[r²SCAN] (112) PbNbO3 surface [Imma, No. 74]: surface energy = 0.6 J/m2
[r²SCAN] (11-20) ordered Mg0.8Zn0.2Se surface [R3m, No. 160]: surface energy = 0.5 J/m2
[r²SCAN] (10-10) Hf4GaN2 surface [P6_3/mmc, No. 194]: surface energy = 1.9 J/m2
[r²SCAN] InGeO3 [C2/m], (111) surface: surface energy = 1.1 J/m2